Q: What does DFT-PBEsol give for BaB₂SiO₆ in R3̄?
A: The static k value is 9.8.

Task: estimate the DFT-PBEsol result for CdZn₃STe₃ in R3m (remark: doubtful).
Answer: static k value 11.8

Task: estimate the DFT-PBEsol result for RbGaPH in P6₃mc.
Answer: static k value 9.7

Q: What does DFT-r2SCAN give for TlScF₆ in R3̄ (+3.6% uniaxial strain along [0001])?
A: The static k value is 8.7.

Q: What does DFT-r2SCAN give for ordered Na₀.₇₅Li₀.₂₅Cl in Imm2?
A: The static k value is 6.3.

Experiment gives unstrained KNbO3 (perovskite, Amm2) a static permittivity of 700 (298 K).
Q: What does DFT-r2SCAN give for rhombohedral potassium metaniobate (-2% biaxial strain in the (11-20) plane) (remark: doubtful)?
A: The static k value is 266.0.

Task: estimate the SOGGA11 result for zinc-blende beryllium selenide (at 5 GPa).
Answer: static k value 7.7

Q: What does DFT-PBEsol give for HgZn₄TeS₄ in P1 (remark: doubtful)?
A: The static k value is 11.6.

Task: estimate the DFT-PBEsol result for GaAl₃PAs₃ in Cm (-1.5% biaxial strain in the (010) plane, other dimensions held).
Answer: static k value 11.8

Q: What does r2SCAN+D4 give for Na₂CdCl₄ in Cmmm (on the lattice of Na2CdBr4)?
A: The static k value is 7.1.

Q: What does DFT-PBEsol give for Li₂AgPS₄ in I4̄2m?
A: The static k value is 7.9.

Task: estimate the DFT-PBEsol result for Cs₂AgRhCl₆ in P3̄m1.
Answer: static k value 6.9

In the lab, unstrained LaGaO3 (orthorhombic, Pnma) shows a static permittivity of 25 (at 1 MHz).
Q: What does DFT-r2SCAN give for rhombohedral lanthanum gallium oxide (+3.6% biaxial strain in the (0001) plane, other dimensions held)?
A: The static k value is 46.0.

Q: What does r2SCAN+D3(BJ)-ATM give for Na₂CdI₄ in Cmmm?
A: The static k value is 7.4.

Q: What does DFT-PBEsol give for Cd₂AlAsN₄ in Pmn2₁ (remark: doubtful)?
A: The static k value is 11.5.

Q: What does DFT-PBEsol give for LiAlSe2O8 in C2/m?
A: The static k value is 11.3.

Task: estimate the DFT-PBEsol result for KGeP in P3m1 (remark: doubtful: two programs disagree under PBEsol).
Answer: static k value 12.6

Measurements on LiNbO3 (R3c) find a static permittivity of 28 (single crystal, along polar axis).
Q: What does DFT-r2SCAN give for ferroelectric LiNbO3 in R3c?
A: The static k value is 34.3.

Q: What does DFT-PBEsol give for Au2SiSe3 in Cmc21 (remark: doubtful)?
A: The static k value is 9.3.

Q: What does DFT-r2SCAN give for HfTiGe₂O₈ in I4̄?
A: The static k value is 22.6.

Task: estimate the DFT-PBEsol result for NaAg₂BiBr₃Cl₃ in P1.
Answer: static k value 12.7

Task: estimate the DFT-r2SCAN result for SbNbO4 in P21/c.
Answer: static k value 29.5

Q: What does DFT-PBEsol give for SrThCl6 in R-3 (+1.5% shear strain between [11-20] and [0001])?
A: The static k value is 7.5.

Task: estimate the DFT-PBEsol result for LiIrS₂ in P3̄m1.
Answer: static k value 16.2

Q: What does DFT-PBEsol give for Ca₆S₅Se in C2/m (at 8 GPa)?
A: The static k value is 10.3.

Task: estimate the DFT-PBEsol result for PNS in I2₁2₁2₁.
Answer: static k value 8.8

Task: estimate the DFT-r2SCAN result for LiHg2BSe4 in I-4 (+3% biaxial strain in the (001) plane, other dimensions held) (remark: doubtful).
Answer: static k value 20.8

Q: What does DFT-r2SCAN give for NaYRuH₆ in F4̄3m (-2.4% biaxial strain in the (111) plane)?
A: The static k value is 11.2.

Q: What does DFT-r2SCAN give for AlSiP in Cm?
A: The static k value is 10.4.

Q: What does DFT-PBEsol give for Ca₄N₂BrI in R3̄m?
A: The static k value is 14.4.

Q: What does DFT-r2SCAN give for YBS₃ in C2/m?
A: The static k value is 13.8.

Task: estimate the DFT-PBEsol result for Ba₂SiSe₄ in P2₁/m.
Answer: static k value 15.3